DFT results

Formula; System; Functional; Quadrupole coupling constant CQ(²⁷Al) [MHz]; EFG asymmetry parameter η; Atomic spin population (Voronoi partitioning) [electrons]; net p-electron spin within the atom's projector augmented-wave sphere [electrons]; d-projected spin magnetization within the atom's PAW sphere [electrons]
2H-aluminum nitride; Zr substituting for Al, charge 0, spin 1/2, about Cs symmetry, nucleus: Al with 4 N at 1.87 to 1.92 Å, 2.95 Å from the atom with the most spin, mean of 2 alike; hybrid DFT (HSE06); -4.08; 0.56; 0.019; 0.001; 0.003